First-principles data

Crystal & Symmetry & Method & Principal EFG component V$_{zz}$ at the Pt site [×10²¹ V/m²] & EFG asymmetry (Pt) \\
\hline
CaLaPt2Zn2 & P-3m1 & DFT (r2SCAN) & 26.0 & 0.00 \\